MS-PBEl predicts that CdSnAs2 (cadmium tin arsenide) (Pmn21, No. 31) (remark: doubtful: it includes the strain energy of another functional's geometry) has a relative energy E_rel (reference: I-42d ordering) of 44.55 meV atom⁻¹.